DFT results

* CH3C(C)OH* dissociation to CH3C(C)O* + H* at the (0001) surface of ruthenium: r2SCAN+rVV10//rev-vdW-DF2 (remark: the same calculation in rev-vdW-DF2 missed its lab check) intrinsic activation energy of the surface step, from the adsorbed reactant 0.67 eV
* adsorbed CH3CHCHC(CH3)O on Al-terminated θ-CuAl2(001): optB88-vdW//rev-vdW-DF2 (remark: the same calculation in rev-vdW-DF2 missed its lab check) E_ad (negative = bound) -2.46 eV, formation energy referenced to gas-phase CH4, H2O and H2 2.85 eV